1. orthorhombic BaSrMgAs2 [Cmc21], (010)-oriented surface, 17.3 Å film: PET-MAD-S 1.6 (machine-learned potential) γ_surf 0.69 J/m2